With r2SCAN meta-GGA, we obtain for Sn6In2Sr [Cmmm] a number of 5s electrons per indium atom in filled states of 1.5, an occupied In 5s band center relative to the Fermi level of -4.23 eV, a number of 5p electrons per indium atom in filled states of 1.5, an occupied In 5p band center relative to the Fermi level of -4.11 eV, a number of 5s electrons per tin atom in filled states of 1.6 and an occupied Sn 5s band center relative to the Fermi level of -6.95 eV.
Calculations on Sn2MnTeO8 [Cmmm] with r²SCAN+U yield a number of 5s electrons per tellurium atom in filled states of 0.7, an occupied Te 5s band center relative to the Fermi level of -12.20 eV, a number of 5p electrons per tellurium atom in filled states of 1.3, an occupied Te 5p band center relative to the Fermi level of -8.06 eV, a number of 2p electrons per oxygen atom in filled states of 5.0 and an occupied O 2p band center relative to the Fermi level of -4.79 eV.
Calculations on C12H16N2OS [P-1] with r²SCAN+rVV10 yield a number of 2p electrons per carbon atom in filled states of 2.8, a centre of gravity of the occupied C 2p states with respect to the top of the valence band of -4.72 eV, a number of 1s electrons per hydrogen atom in filled states of 0.7, a centre of gravity of the occupied H 1s states with respect to the top of the valence band of -5.27 eV, a number of 2p electrons per oxygen atom in filled states of 4.6 and a centre of gravity of the occupied O 2p states with respect to the top of the valence band of -3.72 eV.
With r²SCAN+U, we obtain for Co2PO5H [Pnnm] a number of 3d electrons per cobalt atom in filled states of 7.2, a centre of gravity of the occupied Co 3d states with respect to the top of the valence band of -2.60 eV, a number of 1s electrons per hydrogen atom in filled states of 0.3, a centre of gravity of the occupied H 1s states with respect to the top of the valence band of -6.62 eV, a number of 3p electrons per phosphorus atom in filled states of 1.0 and a centre of gravity of the occupied P 3p states with respect to the top of the valence band of -6.29 eV.
With r2SCAN meta-GGA, we obtain for Ir2MnTi [Fm-3m] a number of 3d electrons per titanium atom in filled states of 2.8, an occupied Ti 3d band center relative to the Fermi level of -3.24 eV, a number of 3d electrons per manganese atom in filled states of 5.5, an occupied Mn 3d band center relative to the Fermi level of -3.14 eV, a number of 5d electrons per iridium atom in filled states of 8.1 and an occupied Ir 5d band center relative to the Fermi level of -3.61 eV.
With r2SCAN meta-GGA, we obtain for In2Ni4YLa [Pmm2] a number of 3d electrons per nickel atom in filled states of 8.9, an occupied Ni 3d band center relative to the Fermi level of -1.80 eV, a number of 5s electrons per indium atom in filled states of 1.2, an occupied In 5s band center relative to the Fermi level of -6.01 eV, a number of 5p electrons per indium atom in filled states of 2.3 and an occupied In 5p band center relative to the Fermi level of -2.62 eV.
With r2SCAN meta-GGA, we obtain for U3ThCs2O12 [R-3m] a number of 6d electrons per uranium atom in filled states of 1.7, a centre of gravity of the occupied U 6d states with respect to the top of the valence band of -2.99 eV, a number of 5f electrons per uranium atom in filled states of 2.4, a centre of gravity of the occupied U 5f states with respect to the top of the valence band of -1.72 eV, a number of 2p electrons per oxygen atom in filled states of 4.6 and a centre of gravity of the occupied O 2p states with respect to the top of the valence band of -1.87 eV.
With r2SCAN meta-GGA, we obtain for MoNaSbO5 [P21/c] a number of 4d electrons per molybdenum atom in filled states of 3.4, a centre of gravity of the occupied Mo 4d states with respect to the top of the valence band of -4.15 eV, a number of 5s electrons per antimony atom in filled states of 1.5, a centre of gravity of the occupied Sb 5s states with respect to the top of the valence band of -5.45 eV, a number of 5p electrons per antimony atom in filled states of 1.5 and a centre of gravity of the occupied Sb 5p states with respect to the top of the valence band of -3.22 eV.
Calculations on Au6Y5Ca [Cmmm] with r2SCAN meta-GGA yield a number of 4d electrons per yttrium atom in filled states of 2.2, an occupied Y 4d band center relative to the Fermi level of -2.60 eV, a number of 5d electrons per gold atom in filled states of 9.6 and an occupied Au 5d band center relative to the Fermi level of -5.00 eV.
With r2SCAN meta-GGA, we obtain for cubic perovskite TiBaO3 a number of 5p electrons per barium atom in filled states of 5.9, a centre of gravity of the occupied Ba 5p states with respect to the top of the valence band of -9.98 eV, a number of 3d electrons per titanium atom in filled states of 2.0, a centre of gravity of the occupied Ti 3d states with respect to the top of the valence band of -2.95 eV, a number of 2p electrons per oxygen atom in filled states of 5.1 and a centre of gravity of the occupied O 2p states with respect to the top of the valence band of -1.99 eV.
With r²SCAN+rVV10, we obtain for CuSbTe2 [Pnma] a number of 3d electrons per copper atom in filled states of 9.8, a centre of gravity of the occupied Cu 3d states with respect to the top of the valence band of -2.56 eV, a number of 5s electrons per antimony atom in filled states of 1.9, a centre of gravity of the occupied Sb 5s states with respect to the top of the valence band of -9.28 eV, a number of 5p electrons per antimony atom in filled states of 2.8 and a centre of gravity of the occupied Sb 5p states with respect to the top of the valence band of -3.78 eV.
Calculations on BiAu5Pd6 [Immm] with r2SCAN meta-GGA yield a number of 4d electrons per palladium atom in filled states of 9.4, an occupied Pd 4d band center relative to the Fermi level of -2.39 eV, a number of 5d electrons per gold atom in filled states of 9.7, an occupied Au 5d band center relative to the Fermi level of -4.00 eV, a number of 6s electrons per bismuth atom in filled states of 1.7 and an occupied Bi 6s band center relative to the Fermi level of -11.47 eV.
Calculations on ZnNa6O4 [P63mc] with r2SCAN meta-GGA yield a number of 3d electrons per zinc atom in filled states of 10, a centre of gravity of the occupied Zn 3d states with respect to the top of the valence band of -4.57 eV, a number of 2p electrons per oxygen atom in filled states of 5.4 and a centre of gravity of the occupied O 2p states with respect to the top of the valence band of -1.16 eV.
With r2SCAN meta-GGA, we obtain for YSeS [P21/c] a number of 4d electrons per yttrium atom in filled states of 1.8, a number of 4p electrons per selenium atom in filled states of 4.3, an occupied Se 4p band center relative to the Fermi level of -4.13 eV, a number of 3p electrons per sulfur atom in filled states of 4.8 and an occupied S 3p band center relative to the Fermi level of -3.62 eV.
Calculations on CrTeSe [C2/m] with r²SCAN+rVV10 yield a number of 4p electrons per selenium atom in filled states of 4.5 and an occupied Se 4p band center relative to the Fermi level of -2.57 eV.
With r²SCAN+rVV10, we obtain for BiSrBa [F-43m] a number of 5p electrons per barium atom in filled states of 6.0, an occupied Ba 5p band center relative to the Fermi level of -14.78 eV, a number of 6s electrons per bismuth atom in filled states of 1.8, an occupied Bi 6s band center relative to the Fermi level of -10.96 eV, a number of 6p electrons per bismuth atom in filled states of 4.8 and an occupied Bi 6p band center relative to the Fermi level of -2.52 eV.
Calculations on LaIrAl [Pbcm] with r2SCAN meta-GGA yield a number of 5d electrons per lanthanum atom in filled states of 2.2, an occupied La 5d band center relative to the Fermi level of -2.51 eV, a number of 4f electrons per lanthanum atom in filled states of 0.2, an occupied La 4f band center relative to the Fermi level of -1.94 eV, a number of 5d electrons per iridium atom in filled states of 8.1 and an occupied Ir 5d band center relative to the Fermi level of -2.69 eV.
With r2SCAN meta-GGA, we obtain for SnRuLa [C2/m] a number of 5s electrons per tin atom in filled states of 1.4, an occupied Sn 5s band center relative to the Fermi level of -7.68 eV, a number of 5p electrons per tin atom in filled states of 2.7 and an occupied Sn 5p band center relative to the Fermi level of -2.63 eV.
With r2SCAN meta-GGA, we obtain for CrRbIO6 [C2] a number of 4p electrons per rubidium atom in filled states of 6.0, a centre of gravity of the occupied Rb 4p states with respect to the top of the valence band of -8.69 eV, a number of 3d electrons per chromium atom in filled states of 3.9, a centre of gravity of the occupied Cr 3d states with respect to the top of the valence band of -2.82 eV, a number of 5p electrons per iodine atom in filled states of 1.5 and a centre of gravity of the occupied I 5p states with respect to the top of the valence band of -6.78 eV.
With r2SCAN meta-GGA, we obtain for TlPd5Te [P4/mmm] a number of 5s electrons per tellurium atom in filled states of 1.7, an occupied Te 5s band center relative to the Fermi level of -13.20 eV, a number of 5p electrons per tellurium atom in filled states of 4.0 and an occupied Te 5p band center relative to the Fermi level of -5.14 eV.
Calculations on C4H5N3S [P-1] with r²SCAN+rVV10 yield a number of 2p electrons per carbon atom in filled states of 2.5, a centre of gravity of the occupied C 2p states with respect to the top of the valence band of -5.10 eV, a number of 1s electrons per hydrogen atom in filled states of 0.7, a centre of gravity of the occupied H 1s states with respect to the top of the valence band of -5.81 eV, a number of 2p electrons per nitrogen atom in filled states of 3.7 and a centre of gravity of the occupied N 2p states with respect to the top of the valence band of -3.82 eV.
With r²SCAN+rVV10, we obtain for PaTl5S6 [C2/m] a number of 3p electrons per sulfur atom in filled states of 4.4 and an occupied S 3p band center relative to the Fermi level of -2.49 eV.
Calculations on BiPd6Nb [P4/mmm] with r2SCAN meta-GGA yield a number of 4d electrons per niobium atom in filled states of 3.9, an occupied Nb 4d band center relative to the Fermi level of -3.50 eV, a number of 4d electrons per palladium atom in filled states of 9.3, an occupied Pd 4d band center relative to the Fermi level of -3.32 eV, a number of 6s electrons per bismuth atom in filled states of 1.7 and an occupied Bi 6s band center relative to the Fermi level of -11.46 eV.
With r2SCAN meta-GGA, we obtain for Sn2CuMg3Y3 [P-62m] a number of 4d electrons per yttrium atom in filled states of 2.3, an occupied Y 4d band center relative to the Fermi level of -1.90 eV, a number of 3d electrons per copper atom in filled states of 9.8, an occupied Cu 3d band center relative to the Fermi level of -3.18 eV, a number of 5s electrons per tin atom in filled states of 1.4 and an occupied Sn 5s band center relative to the Fermi level of -7.87 eV.
Calculations on Ge2ON2 [Cc] with r2SCAN meta-GGA yield a number of 2p electrons per nitrogen atom in filled states of 4.4 and a centre of gravity of the occupied N 2p states with respect to the top of the valence band of -2.91 eV.
With r2SCAN meta-GGA, we obtain for PdTi3C2 [P63/mmc] a number of 3d electrons per titanium atom in filled states of 2.8, an occupied Ti 3d band center relative to the Fermi level of -2.89 eV, a number of 4d electrons per palladium atom in filled states of 9.3, an occupied Pd 4d band center relative to the Fermi level of -3.50 eV, a number of 2p electrons per carbon atom in filled states of 3.4 and an occupied C 2p band center relative to the Fermi level of -3.51 eV.
With r²SCAN+rVV10, we obtain for K3YAc2Te6 [C2/m] a number of 5s electrons per tellurium atom in filled states of 1.7, a centre of gravity of the occupied Te 5s states with respect to the top of the valence band of -9.64 eV, a number of 5p electrons per tellurium atom in filled states of 4.8 and a centre of gravity of the occupied Te 5p states with respect to the top of the valence band of -1.25 eV.
Calculations on Am3FeO6 [Cmc21] with r²SCAN+U yield a number of 3d electrons per iron atom in filled states of 5.8, a centre of gravity of the occupied Fe 3d states with respect to the top of the valence band of -6.66 eV, a number of 6d electrons per americium atom in filled states of 1.2, a centre of gravity of the occupied Am 6d states with respect to the top of the valence band of -4.81 eV, a number of 5f electrons per americium atom in filled states of 6.2 and a centre of gravity of the occupied Am 5f states with respect to the top of the valence band of -1.05 eV.
With r²SCAN+rVV10, we obtain for AuRb2F [Pnma] a number of 4p electrons per rubidium atom in filled states of 6.0, a centre of gravity of the occupied Rb 4p states with respect to the top of the valence band of -9.75 eV, a number of 5d electrons per gold atom in filled states of 10, a centre of gravity of the occupied Au 5d states with respect to the top of the valence band of -1.29 eV, a number of 2p electrons per fluorine atom in filled states of 5.9 and a centre of gravity of the occupied F 2p states with respect to the top of the valence band of -2.41 eV.
With r2SCAN meta-GGA, we obtain for SnTi2Sc [Cmcm] a number of 5p electrons per tin atom in filled states of 3.5 and an occupied Sn 5p band center relative to the Fermi level of -2.41 eV.
Calculations on CePO4Cl [C2/m] with r2SCAN meta-GGA yield a number of 5d electrons per cerium atom in filled states of 1.4, a centre of gravity of the occupied Ce 5d states with respect to the top of the valence band of -3.64 eV, a number of 4f electrons per cerium atom in filled states of 0.9, a centre of gravity of the occupied Ce 4f states with respect to the top of the valence band of -1.65 eV, a number of 3p electrons per phosphorus atom in filled states of 1.0 and a centre of gravity of the occupied P 3p states with respect to the top of the valence band of -5.30 eV.
With r2SCAN meta-GGA, we obtain for Ga4Ir3RhSr2 [P-4m2] a number of 4d electrons per rhodium atom in filled states of 8.5, an occupied Rh 4d band center relative to the Fermi level of -2.12 eV, a number of 5d electrons per iridium atom in filled states of 8.3, an occupied Ir 5d band center relative to the Fermi level of -2.36 eV, a number of 4s electrons per gallium atom in filled states of 1.3 and an occupied Ga 4s band center relative to the Fermi level of -6.81 eV.